Simulation summary

AlCo<sub>2</sub>Pa in Fm-3m, no. 225, (331) slab | r2SCAN | surface energy 1.5 J/m²
TlCd<sub>2</sub>O<sub>5</sub>B in Pbam, no. 55 | r2SCAN | energy of formation -1.5 eV per atom
Cu<sub>3</sub>NaO<sub>4</sub> in Pmmm, no. 47 | r2SCAN | density 5.36 g/cm³ | energy above competing phases 7 meV/atom | cohesive energy 3.97 eV/atom | states at Fermi level 0.25 per eV per atom
GaVB in Cmcm, no. 63 | r2SCAN | energy of formation -0.4 eV per atom
Mo<sub>3</sub>Ta<sub>2</sub>Mg<sub>2</sub>N<sub>8</sub> in Cmcm, no. 63, (011) slab | r2SCAN | surface energy 2.6 J/m²
TaCu<sub>2</sub>AgSe<sub>4</sub> in P-42m, no. 111 | HSE06 | calculated band gap 2.2 eV
CuLu<sub>3</sub>S<sub>5</sub> in P2/m, no. 10 | r2SCAN+rVV10 | net moment 0.0 μB per atom
Sn<sub>5</sub>PdSr<sub>12</sub>O<sub>24</sub> in P-1, no. 2 | r2SCANh | volume 15 Å³ per atom